Simulation summary

## trigonal YLuH₂ClI₃ (space group P3m1), superlattice with 1/1 periodicity
rVV10 results
bulk modulus B_0: 30 GPa

## VIr2 (space group C2/m)
r²SCAN results
volume per atom: 13.8 A^3/atom

## Co4Al4GaGe (space group P-3m1), 1 + 1 superlattice
r²SCAN results
volume per atom: 13.3 A^3/atom

## zircon-type GdVO₄
HSE06 results
largest on-site spin moment: 6.941 μ_B

## monoclinic Ag₂SnAsP (space group P2/m), superlattice with 1/1 periodicity
r²SCAN results
calculated energy band gap: 0.00 eV

## orthorhombic ordered Mg₀.₂₅Cd₀.₂₅Zn₀.₅Se (space group Pmm2)
r²SCAN results
electron effective mass: 0.14 m₀

## triclinic LaYFe₂C₄ (space group P1), superlattice with 1/1 periodicity
HSE06 results
calculated energy band gap: 0.00 eV

## hexagonal Fe₂MnPt (space group P6̄m2)
PET-OMat-S (machine-learned potential) results
Hill shear modulus: 84.90 GPa
E_Hill: 234.6 GPa
elastic constant C11: 466.0 GPa
elastic constant C12: 298.3 GPa
elastic constant C13: 240.8 GPa
elastic constant C33: 483.0 GPa

## trigonal ordered HfSnSSe₂.₅Te₀.₅ (space group P3m1), superlattice with 2/2 periodicity
PBEsol results
D(E) averaged from about 0.4 eV below to about 0.4 eV above E_F: 0.144 states/eV per atom

## tetragonal Ta₆AgAu (space group P4/mmm), superlattice with 2/2 periodicity
r²SCAN results
volume per atom: 17.8 A^3/atom

## BSe, free-standing 2D crystal, 180°-twisted bilayer, Se-on-B stacking
HSE06+D3 results
lattice parameter a: 3.218 Å
average nearest-neighbor distance: 1.894 Å
thickness t measured between outermost atomic centres: 10.90 Å
vertical separation of the two layer centers: 7.339 Å

## Mo2IrCo (space group P4/mmm)
PBEsol results
ΔH_f: -0.15 eV/atom